Simulation summary

r2SCAN+rVV10 predicts that the (001) surface of AgInTe2 (P-4m2) (remark: may be polar) has a γ_surf of 0.8 J m-2.

r2SCAN predicts that a (011)-oriented surface of BMoNdO₆ (P2₁/c) has a γ_surf of 0.7 J m-2.

r2SCAN gives the (210) surface of W2Al (P42/mnm) a γ_surf of 2.9 J m-2.

r2SCAN predicts that the (110) surface of Nb4Ni2C (Fd-3m) (no spin) has a γ_surf of 2.9 J m-2.

PBEsol predicts that the (100) surface of epsilon-Ag3Sn (Pmmn) has a γ_surf of 0.8 J m-2.

r2SCAN+rVV10 predicts that a (311)-oriented surface of Ca₄Sb₂Te (Fd3̄m) has a γ_surf of 0.6 J m-2.

r2SCAN+rVV10 predicts that the (100) surface of Cd3BeS4 (P-43m) has a γ_surf of 0.8 J m-2.

r2SCAN predicts that a (100)-oriented surface of ordered Sr₀.₅Ca₀.₅Al₂ (F4̄3m) has a γ_surf of 0.9 J m-2.

r2SCAN gives a (011)-oriented surface of SiW₂ (Fddd) a γ_surf of 2.8 J m-2.

r2SCAN gives the (100) surface of PdTe (P42/m) a γ_surf of 0.5 J m-2.

r2SCAN gives a (211)-oriented surface of B27 hafnium monoboride a γ_surf of 2.7 J m-2.

r2SCAN+rVV10 gives a (112̄0)-oriented surface of Ga₂Mg₂S₄Se (P3m1) a γ_surf of 0.7 J m-2.

r2SCAN predicts that a (103)-oriented surface of BaMg₆Si₂ (P4/mmm) has a γ_surf of 0.8 J m-2.

r2SCAN predicts that a (133̄)-oriented surface of MgSe₃Zn₂ (Cc) has a γ_surf of 0.5 J m-2.

r2SCAN+rVV10 predicts that a (101̄1)-oriented surface of Bi₃In₃Se₈ (R3̄m) has a γ_surf of 0.3 J m-2.

r2SCAN predicts that the (118) surface of Ba2Fe2OS2F2 (I4/mmm) has a γ_surf of 0.7 J m-2.